First-principles data

When an O atom (bonded to 1 In, 1 Ga and 1 Zn; 3.73 Å from the defect) at an O vacancy (charge 0; the missing O was bonded to 1 In and 3 Zn; nearest metals In at 1.5 Å, Zn at 2.0 Å, Zn at 2.1 Å, Zn at 2.2 Å and Ga at 3.9 Å) in amorphous form of InGaZnO4 is calculated with r2SCAN (remark: not checked against measurements; a learned potential made the glass; with the core hole its sign may differ), the initial-state oxygen 1s core-electron binding energy minus its mean value in the film without defects is 0.15 eV and the change in the atom's initial-state O 1s binding energy on introducing the defect is 0.14 eV.